Formula  Theory  Remark  Energy barrier for passing through the monolayer from the landing site [eV]
Sb single atom on suspended monolayer h-BN with a single V_B defect  RPBE on r2SCAN+rVV10 geometries  not checked against measurements; the top is a crossing of two electronic states; leaving the opening costs more  6.15